Computed values

Compound; Space group; System; Theory; Remark; ²⁹Si isotropic hyperfine coupling constant [MHz]; Axial component b of the ²⁹Si hyperfine tensor (A∥ = a + 2b) [MHz]
Si-I; -; selenium–platinum complex (Se_{Si}–Pt_{Si}), charge 0, spin 1, about C3v symmetry, nucleus: Si with 4 Si at 2.36 Å, 7.7 Å from the atom with the most spin, mean of 6 alike; DD-PBE0 on HSE06 geometries; "the ground state is unsure; sensitive to the k-mesh; rough, as it's sensitive to the k-mesh; the isotropic part lacks core polarization"; -3.44; -0.87
4H-SiC; P63mc; S on Si's site, 4H polytype, charge -1, spin 1/2, on the quasi-cubic site of Si, about Cs symmetry, nucleus: Si with 4 C at 1.88 to 1.89 Å, 3.47 Å from the atom with the most spin, mean of 2 alike; r2SCAN on HSE06 geometries; "rough, as it's sensitive to the k-mesh; the isotropic part lacks core polarization"; -11.9; -0.20
hexagonal GeO2; -; silicon–fluorine complex (Si_{Ge}–F_{O}), charge 0, spin 1/2, about C1 symmetry, nucleus: Si with 1 F at 1.60 Å and 3 O at 1.60 to 1.62 Å, part of the defect, 3.58 Å from the atom with the most spin; PBEsol on HSE06 geometries; "this charge is never the stable one; the isotropic part lacks core polarization"; -6.39; -0.37
BN; F-43m; vacancy–silicon complex (V_{B}–Si_{B}), charge 0, spin 1, about Cs symmetry, nucleus: Si with 4 N at 1.62 to 1.72 Å, part of the defect, 4.0 Å from the atom with the most spin; PBEsol on HSE06 geometries; the isotropic part lacks core polarization; -0.83; 0.34
zircon-type HfSiO4; -; titanium–nitrogen complex (Ti_{Hf}–N_{O}), charge 0, spin 1/2, about Cs symmetry, nucleus: Si with 3 O at 1.62 to 1.63 Å and 1 N at 1.73 Å, 1.73 Å from the atom with the most spin; DFT-HSE06; the isotropic part lacks core polarization; 32.5; 1.14
α-Al2O3; -; silicon–calcium complex (Si_{Al}–Ca_{Al}), charge +2, spin 1, about C1 symmetry, nucleus: Si with 6 O at 1.80 to 1.84 Å, part of the defect, 5.28 Å from the atom with the most spin; DD-PBE0 on HSE06 geometries; the isotropic part lacks core polarization; 0.18; -0.09
monoclinic ZrO2; -; silicon–silicon complex (Si_{Zr}–Si_{Zr}), charge -1, spin 1/2, about C1 symmetry, nucleus: Si with 6 O at 1.78 to 1.87 Å, part of the defect, 3.31 Å from the atom with the most spin; DFT-HSE06; "this charge is never the stable one; the isotropic part lacks core polarization"; -93.5; -1.58
zincblende Si0.5Ge0.5; F-43m; substitutional manganese impurity at the silicon site, an ordered alloy, charge 0, spin 3/2, about C3v symmetry, nucleus: Si with 4 Ge at 2.40 to 2.41 Å, 3.92 Å from the atom with the most spin, mean of 6 alike; DD-PBE0 on HSE06 geometries; "may be spin-contaminated; sensitive to the k-mesh; the isotropic part lacks core polarization"; -4.32; 0.50
ordered Hf0.5Zr0.5O2; Pc; silicon–lanthanum complex (Si_{Hf}–La_{Zr}), polar orthorhombic phase, Hf and Zr in alternate (001) planes, charge 0, spin 1/2, about C1 symmetry, nucleus: Si with 4 O at 1.66 to 1.70 Å, part of the defect, 2.81 Å from the atom with the most spin; DD-PBE0 on HSE06 geometries; "a lower, rearranged state exists; the isotropic part lacks core polarization"; 1.71; -0.40
β-Si3N4; P63/m; Rh on Si's site, charge -1, spin 1, about C1 symmetry, nucleus: Si with 4 N at 1.68 to 1.77 Å, 2.85 Å from the atom with the most spin; PBEsol on HSE06 geometries; the isotropic part lacks core polarization; 3.25; -0.71
monoclinic Ga2O3; -; titanium–silicon complex (Ti_{Ga}–Si_{Ga}), charge +1, spin 1/2, on the Ga site with 4 O at a mean 1.84 Å and the Ga site with 6 O at a mean 2.00 Å, about Cs symmetry, nucleus: Si with 4 O at 1.64 to 1.65 Å, part of the defect, 3.31 Å from the atom with the most spin; DFT-HSE06; the isotropic part lacks core polarization; -0.38; -0.40
cubic Y2O3; Ia-3; N on O's site next to Si on Y's site, charge -1, spin 1/2, on the Y site with 6 O at a mean 2.28 Å, about C1 symmetry, nucleus: Si with 3 O at 1.69 to 1.73 Å and 1 N at 1.74 Å, part of the defect, 3.77 Å from the atom with the most spin; DD-PBE0 on HSE06 geometries; "this charge is never the stable one; the isotropic part lacks core polarization"; -17.7; -0.83